Computed values

PBE0-D3(BJ)/SMD//B3LYP-D4 run on the aqueous cleavage of the Si-F bond of SiH(SiH3)2-F (a cluster model of silicon after a halogen's etch) by water, 3 further explicit waters, in pure water, associative path (remark: this method missed its lab check) finished: Gibbs energy barrier at 25 °C (largest rise from the reactants or any minimum reached first) = 64.2 kJ/mol, log10 of the Eyring rate per bond in s⁻¹ (25 °C, in pure water) = 1.6
LC-ωPBE-D3(BJ)/SMD//B3LYP-D4 run on the aqueous oxidation of the Si-H bond of Si(OH)F2-H by peracetic acid, 3 further explicit waters, etchant at 1 mol/L, multistep oxidation (remark: this method missed its lab check) finished: Gibbs energy barrier at 25 °C (largest rise from the reactants or any minimum reached first) = 101.8 kJ/mol, log10 of the Eyring rate per bond in s⁻¹ (25 °C, 1 mol/L of etchant) = -5.0
r²SCAN-D4/SMD//B3LYP-D4 run on the aqueous oxidation of the Ge-Ge bond of GeH(GeH3)F-GeH3 (a cluster model of germanium) by H2O2, 3 further explicit waters, etchant at 1 mol/L, multistep oxidation (remark: this method missed its lab check; ωB97M-V's barriers for Ge and SiGe are far above those from measured etch rates) finished: Gibbs energy barrier at 25 °C (largest rise from the reactants or any minimum reached first) = 86.0 kJ/mol, log10 of the Eyring rate per bond in s⁻¹ (25 °C, 1 mol/L of etchant) = -2.3
ωB97M-V/C-PCM//B3LYP-D4 run on the aqueous cleavage of the Si-N bond of Si(NH2)3-NH2 (a cluster model of silicon nitride) by NH2OH (by its O), 3 further explicit waters, etchant at 1 mol/L, associative path (remark: this method missed its lab check; ωB97M-V's Si-N barriers are far below those from measured etch rates) finished: Gibbs energy barrier at 25 °C (largest rise from the reactants or any minimum reached first) = 76.5 kJ/mol, log10 of the Eyring rate per bond in s⁻¹ (25 °C, 1 mol/L of etchant) = -0.6